DFT results

r2SCANh predicts that monoclinic Zn2NiFe3O8 (space group C2/m) has a formation energy per atom of -1.66 eV atom⁻¹. r2SCAN+rVV10 gives tetragonal LiHg2InS4 (space group I-4) a formation energy per atom of -0.66 eV atom⁻¹. r2SCAN+rVV10 gives orthorhombic CsNb10P5S10 (space group Amm2) a formation energy per atom of -1.24 eV atom⁻¹. HSE06 gives triclinic Sr4W3O13 (space group P-1) a formation energy per atom of -2.67 eV atom⁻¹.